Simulation summary

Compound, Symmetry, Method, Result
GdMnGe2O7, "Cmme, #67", r²SCAN+U, net magnetization 0.00 μ_B/atom
MgZn2-type SmRu2, -, r2SCAN, ρλ along the worst axis 13.3 ×10⁻¹⁶ Ω m²
yttrium cadmium germanide (Y2CdGe2), "P4/mbm, #127", r2SCAN, abs(CQ) for Ge 53.9 MHz; frequency of the uppermost Ge NQR line 8.87 MHz
Sr-Cu-In compound SrCu2In3, "P6/mmm, #191", r2SCAN, electron occupation of the 3d subshell per copper atom 9.8; band center ε_3d − EF of occupied Cu states -3.15 eV; electron occupation of the 5s subshell per indium atom 1.2; band center ε_5s − EF of occupied In states -5.92 eV; electron occupation of the 5p subshell per indium atom 2.6; band center ε_5p − EF of occupied In states -2.95 eV
mercury plutonium fluoride (HgPu2F7), "Cmmm, #65", r2SCAN, calculated bandgap 0.00 eV
MnSb2Se4, "C2/m, #12", r²SCAN+rVV10, net magnetization 0.00 μ_B/atom
Ca4Al6O12S, "I-43m, #217", r²SCAN shifted to the HSE06 gap, "RI (long-wavelength limit) 1.63; electronic part of the relative permittivity (εel) 2.66; index of refraction at 589 nm 1.65; Abbe number 39; E_onset (direct absorption, α = 1/μm) 4.99 eV; calculated excess of the optical onset over the energy gap 0.04 eV"
C4H8N2NiO6, "P21/c, #14", r²SCAN+U+rVV10 shifted to the HSE06 gap, "E_onset (direct absorption, α = 1/μm) 5.71 eV; calculated excess of the optical onset over the energy gap 0.06 eV; E_onset (direct absorption, α = 10/μm) 6.54 eV; direct contribution to the absorption coefficient at 589 nm 0.00 per μm; theoretical maximum power conversion efficiency of a 0.5 μm thick solar cell from direct absorption 0.0 %"